Q: What does r2SCAN meta-GGA give for Au2GaAl (P21/c)?
A: The worst-axis resistivity scaling figure of merit ρ0 × λ is 19.9 ×10⁻¹⁶ Ω m².

Q: What does r2SCAN meta-GGA give for Sr₅Si₆ (Cmmm) (remark: metallic, and in good metals electrons carry most of the heat)?
A: The B/G is 1.41, the longitudinal sound velocity is 5.29 km/s, the shear-wave speed cs is 3.20 km/s, the average sound velocity is 3.53 km/s, the Debye temperature (ΘD) is 354 K and the theoretical minimum κL is 0.74 W/(m K).

Task: estimate the r2SCAN meta-GGA result for Al₂Au₄Cu (R3̄m).
Answer: closest Au–Al contact distance 2.60 Å and closest Cu–Au contact distance 2.71 Å

Q: What does r2SCAN meta-GGA give for Zn₆Ca₅Ba (Cmmm)?
A: The closest Ca–Zn contact distance is 3.11 Å and the closest Ba–Zn contact distance is 3.32 Å.

Q: What does r2SCAN+rVV10 give for KNbOCl4 (C2)?
A: The principal EFG component Vzz at the K site is -0.38 ×10²¹ V/m², the potassium electric field gradient (EFG) asymmetry parameter is 0.45, the K quadrupolar coupling constant CQ (absolute value) is 0.552 MHz, the highest-frequency K NQR line is 0.285 MHz, the principal EFG component Vzz at the Nb site is -11.6 ×10²¹ V/m² and the niobium electric field gradient (EFG) asymmetry parameter is 0.14.

Task: estimate the r2SCAN+rVV10 shifted to the HSE06 gap result for LiNaCsAs (P2₁/m).
Answer: refractive index along the b axis at 589 nm 2.74, refractive index for 589 nm light polarised at an angle of 13° to the a-axis 2.98 and refractive index at 589 nm at 11° to the c axis 3.25

Q: What does r2SCAN meta-GGA give for Cu₄MgCa₂Si₃ (P4̄m2)?
A: The unscreened Drude ħω_p is 5.27 eV, the smallest principal Drude plasma energy ħω_p is 5.17 eV, the first (lowest) plasmon energy is 14.49 eV, the plasmonic quality factor −ε1/ε2 at 633 nm is 0.67, the fraction of incident sunlight absorbed by an opaque specimen is 38 % and the visible light transmittance of a 10 nm film is 49 %.

Task: estimate the r2SCAN meta-GGA result for ternary skutterudite Rh2Ge3S3 (R-3).
Answer: E(VB) − E(VB−1) 0.96 eV

Q: What does r2SCAN meta-GGA give for Sn₃Nb₂Zr₃ (P6₃/mcm)?
A: The unscreened Drude ħω_p is 2.36 eV, the smallest principal Drude plasma energy ħω_p is 1.84 eV, the first (lowest) plasmon energy is 17.03 eV, the fraction of incident sunlight absorbed by an opaque specimen is 47 %, the visible light transmittance of a 10 nm film is 25 % and the spectral extent of optical hyperbolicity is 0.00 eV.

Q: What does r2SCAN+rVV10 give for AgBiSnSe3 (P21/m)?
A: The hydrostatic pressure coefficient of the energy gap is -2.8 meV/GPa, the computed band gap volume deformation potential is 0.08 eV, the computed slope of the minimum direct gap vs. ln(V/V0) is 0.23 eV and the bulk modulus B is 30.4 GPa.

Task: estimate the r2SCAN meta-GGA result for SnGa₄Zn (P6/mmm).
Answer: worst-axis resistivity scaling figure of merit ρ0 × λ 12.4 ×10⁻¹⁶ Ω m²

Q: What does r2SCAN meta-GGA give for PdCu₂K₃F₉ (P4/mmm)?
A: The in-plane (ab) hole effective mass is 1.0 m₀.